DFT results

PbBeSTe (space group I-4m2) by hybrid DFT (HSE06) => volume per atom 24.9 Å^3/atom